| formula | space group | case | theory | remark | electron affinity [eV] |
|---|---|---|---|---|---|
| BaCaGe(100) slab | No. 62 | 17.0 Å thick layer | WC | - | 2.81 |
| BaZrPd2Sb2(11-20) slab | No. 164 | 4.6 Å thick layer | WC | - | 3.54 |
| α-silver metavanadate(001) slab | - | 5.3 Å thick layer | DFT (r2SCAN) | - | 5.02 |
| Ti2HgBr4(010) slab | No. 12 | 5.2 Å thick layer | DFT (r2SCAN) | - | 3.79 |
| Gd3CuO6(110) slab | No. 2 | 8.8 Å thick layer | HISS | doubtful: the cells may differ in a second way, such as a distortion that only some of them made, so their differences needn't come from the stated change | 4.68 |
| B2PSb | R3m | (11-20) surface, 3.5 Å film | DFT (PBEsol) | - | 4.25 |
| hexagonal perovskite barium nickelate(11-20) slab | - | 8.4 Å thick layer | DFT (r2SCAN) | - | 4.19 |
| iridium(III) sulfide (Ir2S3) | No. 60 | (010) face, 12.0 Å thick layer | DFT (r2SCAN) | - | 5.30 |